Calculated properties

[HSE06 hybrid DFT] CdSc2Se4 (cadmium scandium selenide), freestanding sheet: calculated smallest direct gap = 2.198 eV